DFT results

tetragonal (P42/nmc) Hf0.5Zr0.5O2 with Fe on 18.8% of the cation sites and compensating vacancies on 4.69% of the O sites, stress-free, one quasi-random Hf13Zr13Fe6O61 cell
functional: LDA
remark: not checked against measurements
shortest pseudocubic lattice parameter: 5.010 angstrom
intermediate edge length of the pseudocubic cell: 5.021 angstrom
longest pseudocubic lattice parameter: 5.078 angstrom

CH₂CH* → CH₂* + CH* on Mo(111)
functional: r2SCAN+rVV10//rev-vdW-DF2
remark: the same calculation in rev-vdW-DF2 missed its lab check
intrinsic activation energy of the surface step, from the adsorbed reactant: 0.66 eV

SiI₂CH₃ on the Si-terminated (10-12) surface of TaSi₂
functional: rev-vdW-DF2
net charge of the adsorbed species by Bader analysis: -0.35 e
Δφ on adsorption at 1.53 nm² per adsorbate: -0.20 eV
maximum harmonic vibrational wavenumber of the adsorbate: 3031 cm^-1

amorphous Ga-Zn-O with Ga:Zn = 1:1, O atom (neighbours Ga at 1.84 Å (which has 4 O), Zn at 1.92 Å (4 O), Zn at 2.10 Å (4 O), Zn at 2.21 Å (4 O); 2.52 Å from the defect) at interstitial H (charge -1; as H on metal; nearest metals Zn at 1.7 Å, Zn at 1.8 Å, Ga at 2.5 Å, Zn at 3.1 Å and Ga at 3.3 Å)
functional: LAK on r2SCAN geometries
remark: such values missed their lab check; a learned potential made the glass; usually not the lowest form at this charge
C_Q(¹⁷O): -4.07 MHz
electric-field-gradient (EFG) asymmetry η: 0.28

amorphous MoO3 with 4.1 OH per nm² (a model of molybdenum's native oxide), reaction O-H* + MoO2Cl2 → O-MoOCl2(OH)*, 1.46 nm² cell, gas at 10 Pa
functional: transition-state theory on optB88-vdW//r2SCAN+rVV10
remark: r2SCAN+rVV10 missed its lab check on sticking probabilities; an approximate top, which may be no true saddle; one patch of a glass that a learned potential made; the product can fall back, so it assumes a further step that takes 1 s; with estimated vibrations
log10(r_net / s⁻¹) per site at 150 °C, competing reactions neglected: -10.3
log10(r_net / s⁻¹) per site at 250 °C, competing reactions neglected: -11.0
log10(r_net / s⁻¹) per site at 350 °C, competing reactions neglected: -11.4
log10(r_net / s⁻¹) per site at 450 °C, competing reactions neglected: -11.6

gaseous C6H18SSi2 (SMILES C[Si](C)(C)S[Si](C)(C)C), from the crystal with space group C2/c, 2 formula units per primitive cell
functional: rev-vdW-DF2
total dipole moment μ_tot: 1.64 D
lowest harmonic vibrational wavenumber: 50 cm^-1
mean r(Si–S): 2.163 angstrom
mean r(Si–C): 1.879 angstrom

bare InP(110) surface, surface In atom (bonded to 2 P, and to 2 O of the adsorbate; 0.2 Å below the adsorbate-free surface's top heavy atom) beside reacted O3 (split into 3 × O (on In and P)), adsorbate coverage of 0.68 per nm²
functional: PBEsol ΔSCF on r2SCAN+rVV10 geometries
remark: its lab check passed, but had no case like this; other products may be lower
In 3d5/2 CLS relative to the substrate component: 0.35 eV

Cl-terminated Si(001)-(2×1), reaction Si2H6(g) + Cl* → SiH3* + SiH3Cl(g) (exchange with a surface group; the two bonds swap partners) at a surface Ge atom next to Ge, 2.36 nm² surface cell
functional: r2SCAN+rVV10
remark: not checked against measurements; includes a rearrangement after desorption
product desorption energy: -0.13 eV